First-principles data

At the r²SCAN level, trigonal Ge3WN6 in P3m1 shows a computed E_g^dir of 1.17 eV.
At the r2SCAN+rVV10 level, tetragonal CrCu4Se5 in P4/mmm shows a formation enthalpy of -0.12 eV atom⁻¹.
According to r²SCAN, Ti4MnGaAl2 in Pmmm has a mean atomic volume of 16.0 Å^3/atom.
According to r2SCANh, C-type yttrium sesquioxide has a net magnetization of 0.00 Bohr magnetons per atom.